{"compound": "Mg4Rh3Cu", "space_group": "I4/mmm", "system": "(100) surface, 8.7 Å film", "method": "DFT (PBEsol)", "D(E) averaged from about 0.2 eV below to about 0.2 eV above EF [states/eV per atom]": 0.477}
{"compound": "TaPd3", "system": "thin film exposing the (10-10) face, thickness ≈ 14 Å, indexed as {10-10} in the underlying hexagonal cell, Ni substituted for the outermost Pd", "method": "HSEsol", "D(E) averaged from about 0.2 eV below to about 0.2 eV above EF [states/eV per atom]": 0.376}
{"compound": "NiAl4", "space_group": "I4/mmm, tetragonal", "method": "HISS", "D(E) averaged from about 0.2 eV below to about 0.2 eV above EF [states/eV per atom]": 0.270}
{"compound": "RuIr2Co", "space_group": "Cm, monoclinic", "system": "(010) facet, 4.0 Å thick film", "method": "DFT (PBEsol)", "D(E) averaged from about 0.2 eV below to about 0.2 eV above EF [states/eV per atom]": 1.644, "spin polarization ratio near the Fermi energy [%]": -12.65, "largest on-site spin moment [μ_B]": 1.731}
{"compound": "YNiZn3", "space_group": "P2_1/m, monoclinic", "system": "(100) facet, 12.1 Å thick film", "method": "r2SCAN+rVV10", "D(E) averaged from about 0.2 eV below to about 0.2 eV above EF [states/eV per atom]": 0.582}
{"compound": "Sc3S2", "space_group": "R-3m, rhombohedral", "system": "(11-20) facet, 7.1 Å thick film", "method": "DFT (PBEsol)", "D(E) averaged from about 0.2 eV below to about 0.2 eV above EF [states/eV per atom]": 0.933}
{"compound": "NiSbAs", "space_group": "Pmn2_1, orthorhombic", "system": "(110) facet, 8.9 Å thick film", "method": "DFT (r2SCAN)", "D(E) averaged from about 0.2 eV below to about 0.2 eV above EF [states/eV per atom]": 0.212}
{"compound": "Ti3MoAl2", "space_group": "P-3m1, trigonal", "system": "(10-10) facet, 11.6 Å thick film", "method": "r2SCAN+rVV10", "D(E) averaged from about 0.2 eV below to about 0.2 eV above EF [states/eV per atom]": 0.647}
{"compound": "Pd6Ag5Bi", "space_group": "Cmmm", "system": "(010) surface, 18.7 Å film", "method": "HSEsol", "D(E) averaged from about 0.2 eV below to about 0.2 eV above EF [states/eV per atom]": 0.243}
{"compound": "MnAlSi", "space_group": "P4/nmm", "system": "(001) surface, 11.4 Å film", "method": "optB86b-vdW+SOC", "D(E) averaged from about 0.2 eV below to about 0.2 eV above EF [states/eV per atom]": 0.655, "largest on-site spin moment [μ_B]": 1.687, "maximum on-site orbital magnetic moment (absolute value) [μ_B]": 0.018}
{"compound": "AgCuAu2Sn2", "space_group": "Immm, orthorhombic", "method": "LDA (VWN)", "D(E) averaged from about 0.2 eV below to about 0.2 eV above EF [states/eV per atom]": 0.340}
{"compound": "PtPdCu2", "space_group": "Fm-3m, cubic", "method": "hybrid DFT (HSE06)", "D(E) averaged from about 0.2 eV below to about 0.2 eV above EF [states/eV per atom]": 0.477, "avg. Fermi velocity vF [10⁵ m/s]": 3.070}
{"compound": "Sc3GaO", "space_group": "Cmcm, orthorhombic", "system": "(110) facet, 9.5 Å thick film", "method": "GAM", "D(E) averaged from about 0.2 eV below to about 0.2 eV above EF [states/eV per atom]": 0.980}
{"compound": "V2TaNb2C5", "space_group": "C2/m, monoclinic", "method": "hybrid DFT (HSE06)", "D(E) averaged from about 0.2 eV below to about 0.2 eV above EF [states/eV per atom]": 0.236}
{"compound": "PdCu3", "space_group": "I4/mmm, tetragonal", "system": "(100) facet, 3.7 Å thick film", "method": "HISS+SOC", "remark": "doubtful: the k-mesh, or the interpolation on it, may be too coarse", "D(E) averaged from about 0.2 eV below to about 0.2 eV above EF [states/eV per atom]": 0.353}
{"compound": "YNi2B2C", "space_group": "I4/mmm, tetragonal", "system": "(100) facet, 3.5 Å thick film", "method": "DFT (PBEsol)", "D(E) averaged from about 0.2 eV below to about 0.2 eV above EF [states/eV per atom]": 0.538}
{"compound": "UAs2", "space_group": "P4/nmm", "system": "(100) surface, 9.8 Å film", "method": "DFT (LDA)", "D(E) averaged from about 0.2 eV below to about 0.2 eV above EF [states/eV per atom]": 2.167, "spin polarization ratio near the Fermi energy [%]": 76.02, "largest on-site spin moment [μ_B]": 1.703}
{"compound": "W5Mo4", "space_group": "C2/m, monoclinic", "method": "HISS", "D(E) averaged from about 0.2 eV below to about 0.2 eV above EF [states/eV per atom]": 0.322}
{"compound": "CrNi5", "space_group": "P4/mmm, tetragonal", "system": "(110) facet, 8.6 Å thick film", "method": "DFT (r2SCAN)", "D(E) averaged from about 0.2 eV below to about 0.2 eV above EF [states/eV per atom]": 1.209, "spin polarization ratio near the Fermi energy [%]": -34.20, "largest on-site spin moment [μ_B]": 3.634}
{"compound": "HfAsP", "space_group": "P4/nmm", "method": "TASK", "D(E) averaged from about 0.2 eV below to about 0.2 eV above EF [states/eV per atom]": 0.310}
{"compound": "Zr2RhNi6", "space_group": "C2/m, monoclinic", "system": "(001) facet, 18.0 Å thick film", "method": "DFT (LDA)", "D(E) averaged from about 0.2 eV below to about 0.2 eV above EF [states/eV per atom]": 1.128}
{"compound": "Ni8Al", "space_group": "I4/mmm, tetragonal", "system": "(001) facet, 5.2 Å thick film", "method": "DFT (PBEsol)", "D(E) averaged from about 0.2 eV below to about 0.2 eV above EF [states/eV per atom]": 1.655, "spin polarization ratio near the Fermi energy [%]": -67.89, "largest on-site spin moment [μ_B]": 0.617}
{"compound": "LaRh2Si2N", "space_group": "I4/mmm, tetragonal", "system": "(100) facet, 6.0 Å thick film", "method": "r2SCAN+SOC", "D(E) averaged from about 0.2 eV below to about 0.2 eV above EF [states/eV per atom]": 0.554}
{"compound": "MgLa2Co2", "space_group": "Immm", "system": "(010) surface, 8.6 Å film", "method": "hybrid DFT (HSE06)", "D(E) averaged from about 0.2 eV below to about 0.2 eV above EF [states/eV per atom]": 0.588}